DFT results

LDA predicts that rhombohedral CdAg (R-3m) (remark: doubtful) has a mean Fermi velocity of 12.97 10⁵ m/s.

SevenNet-0 (machine-learned potential) gives tetragonal HfTiWPd (P4mm) a formation energy of -0.4 eV per atom.